Simulation summary

| crystal | space group | system | theory | remark | result |
|---|---|---|---|---|---|
| orthorhombic CrW | Cmmm | - | DFT-PBEsol | - | density of states within about 0.2 eV of the Fermi energy 0.695 states/eV per atom; Fermi velocity averaged over the Fermi surface 5.204 10⁵ m/s |
| tetragonal Ba2SnTiO6 | P4/mmm | -1.5% (110) biaxial strain | DFT-PBEsol | - | out-of-plane strain normal to (110) 1.054 % |
| tetragonal TaZr2N3 | I4/mmm | - | DFT-r2SCAN | - | V/N 11.6 Å3/atom |
| tetragonal Cu2SiO4 | I4_1/amd | - | MACE-MPA-0 (machine-learned potential) | doubtful: it relaxed to a cell whose proportions differ from the given one's by over 8% | G_VRH 38.44 GPa; VRH-averaged elastic modulus E 100.7 GPa; C11 283.2 GPa; C12 128.1 GPa; C13 70.64 GPa; C33 51.53 GPa |
| hexagonal Hf3Zr5N8 | P-6m2 | - | DFT-r2SCAN | - | lattice parameter a 3.167 Å; unit cell dimension c 21.85 Å; mass density 9.660 g cm⁻³; average nearest-neighbor distance ⟨dNN⟩ 2.274 Å; minimum distance from Hf to its nearest neighbors 2.262 Å; distance from Hf to its farthest first-shell neighbor 2.265 Å |
| cubic Na2Zn3Te4 | P-43m | +1% (111) biaxial strain | HSE06@PBE | - | calculated minimum direct energy gap 1.798 eV |
| calomel (mercurous chloride) | - | -1% (100) biaxial strain | rev-vdW-DF2 | doubtful | directionally averaged hole effective mass (harmonic mean) 1.100 mₑ |
| tetragonal HgSnSeTe | P4/mmm | - | DFT-r2SCAN | doubtful: it includes the strain energy of another functional's geometry | formation energy -0.22 eV/atom |